DFT results

Crystal; Space group; Functional; ΔEf [eV atom⁻¹]
Ti₁₂Zn₃Ga; P4/mmm; DFT (r2SCAN); -0.17
BaGa₂Br₈; P2/c; r²SCAN+rVV10; -1.39
Ca₃RhZn₂; Pnma; DFT (r2SCAN); -0.38
Ti₅V₇; P-3m1; DFT (r2SCAN); 0.11